First-principles data

Q: What does r2SCAN ΔSCF on r2SCAN+rVV10 geometries give for a surface Ru atom (bonded to 9 Ru, and to C of the adsorbate; level with the adsorbate-free surface's top heavy atom; one of 3 alike) beside intact adsorbed CH3 on pristine ruthenium (0001) substrate (adsorption density 0.99 nm⁻²)?
A: The Ru 3d5/2 BE (vs. EF, one-point calibration to experiment) is 279.77 eV, the XPS chemical shift of Ru 3d5/2 from the substrate component is -0.22 eV, the initial-state Ru 3d5/2 chemical shift referenced to the substrate signal is -0.17 eV and the final-state relaxation term in BE(Ru 3d5/2) − BE(substrate Ru 3d5/2) is -0.05 eV.